- AgCuIn₄ (I422), neutral V_{Cu}, 24-atom cell: DFT (r2SCAN) electronic DOS in a window of about ±0.4 eV centered on the Fermi energy 0.398 states/eV per atom
- LuBa2Cu3O6 (P4/mmm): DFT-PBEsol electronic DOS in a window of about ±0.4 eV centered on the Fermi energy 0.380 states/eV per atom
- Ti₂HfCN₂ (P3m1), Nb_{Ti} (next to 6 N), under +1% of biaxial strain in the (0001) plane, 25% Nb: DFT (r2SCAN) electronic DOS in a window of about ±0.4 eV centered on the Fermi energy 0.338 states/eV per atom
- AuCu₃Sn₄ (Cmce): DFT-PBEsol (remark: doubtful) electronic DOS in a window of about ±0.4 eV centered on the Fermi energy 0.312 states/eV per atom